First-principles data

At the r2SCAN level, potassium cadmium beryllium fluoride (KCdBe2F8) (C2/m) shows a field gradient Vzz (Be) of 0.38 ×10²¹ V/m², a field gradient's asymmetry (Be) of 0.09, a quadrupole coupling size (Be) of 0.488 MHz and a highest NQR line (Be) of 0.244 MHz.
According to r2SCAN, SmTl3 intermetallic (Pm-3m) has a field gradient Vzz (Sm) of 0.00 ×10²¹ V/m², a field gradient Vzz (Tl) of 29.1 ×10²¹ V/m² and a field gradient's asymmetry (Tl) of 0.00.
According to r2SCAN+rVV10, C3H7O5P (P21/c) has a field gradient Vzz (P) of -4.79 ×10²¹ V/m² and a field gradient's asymmetry (P) of 0.56.
According to r2SCAN, YbGa2Al2 intermetallic (I4/mmm) has a field gradient Vzz (Ga) of 0.47 ×10²¹ V/m², a field gradient's asymmetry (Ga) of 0.00, a quadrupole coupling size (Ga) of 1.96 MHz, a highest NQR line (Ga) of 0.979 MHz, a field gradient Vzz (Al) of -1.17 ×10²¹ V/m² and a field gradient's asymmetry (Al) of 0.00.
According to r2SCAN+rVV10, cesium yttrium manganese sulfide (CsYMnS3) (Cmcm) has a field gradient Vzz (Cs) of 6.97 ×10²¹ V/m², a field gradient's asymmetry (Cs) of 0.31, a quadrupole coupling size (Cs) of 0.578 MHz, a highest NQR line (Cs) of 0.123 MHz, a field gradient Vzz (Y) of 3.96 ×10²¹ V/m² and a field gradient's asymmetry (Y) of 0.54.
At the r2SCAN level, La2Ni2Sn3 intermetallic (Cmcm) shows a field gradient Vzz (Ni) of -1.47 ×10²¹ V/m², a field gradient's asymmetry (Ni) of 0.37, a quadrupole coupling size (Ni) of 5.75 MHz and a highest NQR line (Ni) of 2.94 MHz.
According to r2SCAN, Y2CuN (Cmcm) has a field gradient Vzz (Cu) of -6.98 ×10²¹ V/m², a field gradient's asymmetry (Cu) of 0.87, a quadrupole coupling size (Cu) of 37.1 MHz, a highest NQR line (Cu) of 20.8 MHz, a field gradient Vzz (N) of -1.05 ×10²¹ V/m² and a field gradient's asymmetry (N) of 0.20.
According to r2SCAN+rVV10, Br1 O1 Rb3 (Pnma) has a field gradient Vzz (O) of 1.50 ×10²¹ V/m², a field gradient's asymmetry (O) of 0.31, a quadrupole coupling size (O) of 0.927 MHz, a highest NQR line (O) of 0.273 MHz, a field gradient Vzz (Br) of -2.63 ×10²¹ V/m² and a field gradient's asymmetry (Br) of 0.45.
At the r2SCAN level, Nd2BiO2 (I4/mmm) shows a field gradient Vzz (Bi) of -82.4 ×10²¹ V/m², a field gradient's asymmetry (Bi) of 0.00, a quadrupole coupling size (Bi) of 840 MHz, a highest NQR line (Bi) of 140 MHz, a field gradient Vzz (O) of 0.87 ×10²¹ V/m² and a field gradient's asymmetry (O) of 0.00.
According to r2SCAN, C1 Fe2 Ge1 Sc2 Si1 (Cm) has a field gradient Vzz (C) of -2.02 ×10²¹ V/m² and a field gradient's asymmetry (C) of 0.51.
According to r2SCAN+rVV10, Rb2TcBr2Cl4 (I4/mmm) has a field gradient Vzz (Rb) of 0.56 ×10²¹ V/m², a field gradient's asymmetry (Rb) of 0.00, a quadrupole coupling size (Rb) of 1.80 MHz, a highest NQR line (Rb) of 0.901 MHz, a field gradient Vzz (Tc) of 2.49 ×10²¹ V/m² and a field gradient's asymmetry (Tc) of 0.00.
According to r2SCAN, scandium sulfide (Sc3S2) (R-3m) has a field gradient Vzz (S) of 0.59 ×10²¹ V/m², a field gradient's asymmetry (S) of 0.00, a quadrupole coupling size (S) of 0.991 MHz and a highest NQR line (S) of 0.496 MHz.
According to r2SCAN+rVV10, As1 Rh2 Te1 (P4mm) has a field gradient Vzz (Te) of -11.2 ×10²¹ V/m² and a field gradient's asymmetry (Te) of 0.00.
At the r2SCAN+rVV10 level, LiNpSbS4 (Imma) shows a field gradient Vzz (Li) of 0.011 ×10²¹ V/m², a field gradient's asymmetry (Li) of 0.71, a quadrupole coupling size (Li) of 0.011 MHz, a highest NQR line (Li) of 0.006 MHz, a field gradient Vzz (Sb) of -3.77 ×10²¹ V/m² and a field gradient's asymmetry (Sb) of 0.96.
At the r2SCAN level, CuAl intermetallic (C2/m) shows a field gradient Vzz (Cu) of -0.38 ×10²¹ V/m², a field gradient's asymmetry (Cu) of 0.77, a quadrupole coupling size (Cu) of 2.00 MHz, a highest NQR line (Cu) of 1.09 MHz, a field gradient Vzz (Al) of -0.49 ×10²¹ V/m² and a field gradient's asymmetry (Al) of 0.01.
According to r2SCAN, Pd8Bi intermetallic (I4/mmm) has a field gradient Vzz (Bi) of 4.92 ×10²¹ V/m², a field gradient's asymmetry (Bi) of 0.00, a quadrupole coupling size (Bi) of 50.2 MHz and a highest NQR line (Bi) of 8.36 MHz.
According to r2SCAN+rVV10, As3 La8 Sb1 Te4 (R-3m) has a field gradient Vzz (Sb) of 1.65 ×10²¹ V/m², a field gradient's asymmetry (Sb) of 0.00, a quadrupole coupling size (Sb) of 21.7 MHz, a highest NQR line (Sb) of 6.51 MHz, a field gradient Vzz (As) of 0.94 ×10²¹ V/m² and a field gradient's asymmetry (As) of 0.17.
At the r2SCAN level, lanthanum platinum phosphide (La2Pt4P3) (I-4m2) shows a field gradient Vzz (La) of 3.81 ×10²¹ V/m², a field gradient's asymmetry (La) of 0.52, a quadrupole coupling size (La) of 19.0 MHz and a highest NQR line (La) of 3.96 MHz.
At the r2SCAN level, Y3MgAl8 intermetallic (P3m1) shows a field gradient Vzz (Mg) of -0.34 ×10²¹ V/m², a field gradient's asymmetry (Mg) of 0.00, a quadrupole coupling size (Mg) of 1.62 MHz and a highest NQR line (Mg) of 0.485 MHz.
According to r2SCAN, MgIr4 intermetallic (I4/m) has a field gradient Vzz (Mg) of 0.37 ×10²¹ V/m², a field gradient's asymmetry (Mg) of 0.00, a quadrupole coupling size (Mg) of 1.79 MHz and a highest NQR line (Mg) of 0.538 MHz.
According to r2SCAN, calcium nickel niobium nitride (CaNiNb2N4) (Cmcm) has a field gradient Vzz (Ca) of 2.93 ×10²¹ V/m², a field gradient's asymmetry (Ca) of 0.08, a quadrupole coupling size (Ca) of 2.89 MHz, a highest NQR line (Ca) of 0.619 MHz, a field gradient Vzz (Ni) of -2.53 ×10²¹ V/m² and a field gradient's asymmetry (Ni) of 0.58.
At the r2SCAN level, barium titanium nitride (Ba7TiN6) (Pbcn) shows a field gradient Vzz (Ti) of 2.15 ×10²¹ V/m², a field gradient's asymmetry (Ti) of 0.20, a quadrupole coupling size (Ti) of 12.8 MHz and a highest NQR line (Ti) of 2.74 MHz.
According to r2SCAN+rVV10, lithium thallium lutetium bromide (LiTl2LuBr6) (P21/c) has a field gradient Vzz (Lu) of -1.18 ×10²¹ V/m², a field gradient's asymmetry (Lu) of 0.53, a quadrupole coupling size (Lu) of 99.6 MHz and a highest NQR line (Lu) of 20.7 MHz.
According to r2SCAN, KPH4 (Cmcm) has a field gradient Vzz (K) of -3.44 ×10²¹ V/m², a field gradient's asymmetry (K) of 0.02, a quadrupole coupling size (K) of 5.02 MHz, a highest NQR line (K) of 2.51 MHz, a field gradient Vzz (P) of -13.1 ×10²¹ V/m² and a field gradient's asymmetry (P) of 0.74.